Simulation summary

O vacancy near the amorphous SiO2/amorphous InGaZnO4 interface (1.5 Å into the amorphous SiO2 from interface 2, at a site bonded to 2 Si) was studied in HISS (remark: one site in one model; shallow levels aren't counted; includes a wider rearrangement of the stack), where its stable charge across the gap of amorphous InGaZnO4 equals 2 e.
O vacancy near the amorphous HfO2/amorphous InGaZnO4 interface (4.3 Å into the amorphous HfO2 from interface 1, at a site bonded to 3 Hf) was studied in hybrid DFT (HSE06) (remark: one site in one model; shallow levels aren't counted; a nearby site is lower; a lower state of another sort isn't counted; includes a wider rearrangement of the stack; a lower structure may be missing), where its stable charge across the gap of amorphous InGaZnO4 equals 2 e.
oxygen vacancy with incorporated chlorine near the interface between amorphous Al2O3 and the amorphous InGaZnO4 beneath it (0.4 Å into the amorphous Al2O3 from interface 2) was studied in DFT (r2SCAN) (remark: one site in one model; shallow levels aren't counted), where its stable charge across the gap of amorphous InGaZnO4 equals 1 e.